Calculated properties

formula	symmetry	system	theory	remark	result
Sb4Se3Te3	Cm	-	rVV10	-	calculated gap between filled and empty levels 0.085 eV
CdHg4Se3Te2	C2	-	BEEF-vdW	-	calculated gap between filled and empty levels 0.000 eV
KTlTe2	I4/mcm	In substituting for Tl, 1 in 8	BEEF-vdW	-	calculated gap between filled and empty levels 0.143 eV
InAl5P3Sb3	P3m1	Cd-on-In substitution, substitution level 1/4	DFT-HSE06	-	calculated gap between filled and empty levels 0.000 eV
orthorhombic BaSi2	Pnma	W substituting for Si (site 2 of 3), 1 in 16	DFT-HSE06	doubtful: the moment doesn't fit the electron count, so bands are partly filled on this k-mesh	calculated gap between filled and empty levels 0.000 eV; net spin moment of the cell 1 μB; largest spin moment on one atom 0.897 μB
V5S8 (pentavanadium octasulfide)	C2/m	Bi-on-vanadium substitution (site 1 of 3), substitution level 1/10	DFT-r2SCAN	-	calculated gap between filled and empty levels 0.000 eV
IrSF	-	Ni-on-Ir substitution in a sheet, substitution level 1/12	HSE12s	doubtful: differences from other cells or methods may come from unequal k-meshes, smearings or other settings	calculated gap between filled and empty levels 0.253 eV
Ga3AlPSb3	Pmm2	neutral P-site vacancy, 32 atoms per supercell	DFT-r2SCAN	doubtful	calculated gap between filled and empty levels 0.000 eV
MnPt3O6	Cmmm	neutral O vacancy (4-fold site), 30-atom cell	AM05	not the ground state	calculated gap between filled and empty levels 0.000 eV
Pb2SnSe3	P2/m	S-on-Se substitution (site 3 of 4), substitution level 1/12	DFT-r2SCAN	doubtful: the cells may differ in a second way, such as a distortion that only some of them made, so their differences needn't come from the stated change	calculated gap between filled and empty levels 0.144 eV
In3As2Sb	Pmm2	Se-on-As substitution (site 2 of 3), dopant: Se, 25%	r2SCAN+SOC	-	calculated gap between filled and empty levels 0.000 eV
SnGe15	Amm2	neutral Ge-site vacancy (site 1 of 11), 32 atoms per supercell	DFT-HSE06	-	calculated gap between filled and empty levels 0.000 eV
Pb3SnSe3Te	Amm2	neutral antisite Pb on the Sn sublattice, 32 atoms per supercell	DFT-PBEsol	-	calculated gap between filled and empty levels 0.000 eV
CuZn2P2O8	P-1	-	DFT-HSE06	-	calculated gap between filled and empty levels 3.936 eV; largest spin moment on one atom 0.776 μB
InGaO3 II	-	Ir-on-Ga substitution, substitution level 1/6	DFT-r2SCAN	-	calculated gap between filled and empty levels 0.000 eV
rock-salt tin(II) selenide	-	Re-on-Sn substitution, substitution level 1/16	DFT-PBEsol	doubtful: the moment doesn't fit the electron count, so bands are partly filled on this k-mesh	calculated gap between filled and empty levels 0.000 eV
Ru2As3P	Pm	Re-on-Ru substitution (next to 5 As and 1 P), substitution level 1/8	DFT-HSE06	-	calculated gap between filled and empty levels 0.279 eV; net spin moment of the cell 1 μB; largest spin moment on one atom 0.645 μB
WMoS3Se	P-6m2	Ti-on-W substitution (site 2 of 2), substitution level 1/6	r2SCAN+D3(BJ)	-	calculated gap between filled and empty levels 0.000 eV
In2GaSb3	Cm	neutral interstitial Sb, 30 atoms per supercell	DFT-PBEsol	-	calculated gap between filled and empty levels 0.000 eV
Ga4AlAs4Sb	R3m	neutral Ga-site vacancy (site 1 of 4), 30 atoms per supercell	SOGGA	-	calculated gap between filled and empty levels 0.000 eV
In3N2P	Cc	neutral antisite N on the P sublattice, 36 atoms per supercell	DFT-HSE06	-	calculated gap between filled and empty levels 0.096 eV
CrF5 (chromium(V) fluoride)	Pbcm	-	B1WC	-	calculated gap between filled and empty levels 2.311 eV; largest spin moment on one atom 0.981 μB
Ag4Br3I	I-42m	neutral I-site vacancy, 32 atoms per supercell	r2SCAN+D3(BJ)	-	calculated gap between filled and empty levels 0.000 eV
wurtzite gallium(III) arsenide	P63mc	Sb-on-Ga substitution, substitution level 1/18	HSEsol	-	calculated gap between filled and empty levels 0.191 eV; largest spin moment on one atom 0.000 μB